We ran HSE06 on an In atom (bonded to 5 O at 1.99 to 2.39 Å; 4.2 Å from the defect's centre; 1.2 Å into the amorphous InGaZnO4 from the interface) at N on O's site with added H (charge +6; 0.2 Å into the amorphous InGaZnO4 from the interface) in a stack of amorphous InGaZnO$_4$ with an amorphous SiO$_2$ overlayer (model #2) (remark: one small model of the interface; includes a wider rearrangement of the stack; an unsure alignment) and found that its intrinsic-atomic-orbital (IAO) charge of In (ground state) is 1.26 e.